Formula	Space group	Functional	Result
La2NiPd3Ge4	P-4m2	DFT (r2SCAN)	NN Ni–Ge separation 2.49 Å; NN Pd–Ge separation 2.49 Å; NN La–Ni separation 3.31 Å
TaPd5Al	P4/mmm	DFT (r2SCAN)	NN Pd–Al separation 2.50 Å; nearest-neighbour Pd–Pd distance 2.76 Å; NN Ta–Pd separation 2.76 Å